{"formula": "Ti₅Au₂Al(100) slab", "sg": "I4/mmm", "case": "8.0 Å film", "xc": "HSE06", "remark": "doubtful: it includes the strain energy of another functional's geometry", "surface energy σ [J m-2]": 1.8}
{"formula": "In", "sg": "P63/m", "case": "(0001) surface, 9.8 Å film", "xc": "PET-OMat-S (machine-learned potential)", "surface energy σ [J m-2]": 0.3, "measured": "In (I4/mmm): mean surface energy 0.6 J/m²"}
{"formula": "MgAu₄Zn₂Al(101̄0) slab", "sg": "R3̄m", "case": "5.2 Å film", "xc": "PBEsol", "surface energy σ [J m-2]": 0.8}
{"formula": "Sc₄PdNi₃(101̄0) slab", "sg": "R3̄m", "case": "5.2 Å film", "xc": "r2SCAN+rVV10", "remark": "doubtful: it includes the strain energy of another functional's geometry", "surface energy σ [J m-2]": 1.7}
{"formula": "ZrNbCGe(112̄0) slab", "sg": "P3̄m1", "case": "4.9 Å film", "xc": "r2SCAN", "surface energy σ [J m-2]": 2.2}
{"formula": "Nb4CrSi3", "sg": "I4/mcm", "case": "(101) surface, 4.4 Å film", "xc": "PET-OMat-S (machine-learned potential)", "surface energy σ [J m-2]": 2.2}
{"formula": "MgLaPt₂Al₂(112̄0) slab", "sg": "P3̄m1", "case": "8.8 Å film", "xc": "PBEsol", "surface energy σ [J m-2]": 1.3}
{"formula": "Mg₂Pd₅Al(100) slab", "sg": "Pbam", "case": "10.8 Å film", "xc": "HISS", "remark": "doubtful: it includes the strain energy of another functional's geometry", "surface energy σ [J m-2]": 1.5}
{"formula": "BaTeI", "sg": "Immm", "case": "(010) surface, 13.0 Å film", "xc": "r2SCAN+D4+SOC", "remark": "doubtful: it includes the strain energy of another functional's geometry", "surface energy σ [J m-2]": 0.2}
{"formula": "SrMgZn₂Si₂(112̄0) slab", "sg": "P3̄m1", "case": "8.4 Å film", "xc": "MS-PBEl", "remark": "doubtful: it includes the strain energy of another functional's geometry", "surface energy σ [J m-2]": 0.6}
{"formula": "SrGaBi(110) slab", "sg": "Pnma", "case": "8.4 Å film", "xc": "r2SCAN+SOC", "surface energy σ [J m-2]": 0.6}
{"formula": "Zr4AuGaN2", "sg": "P-6m2", "case": "(11-20) surface, 8.1 Å film", "xc": "r2SCAN", "surface energy σ [J m-2]": 1.8}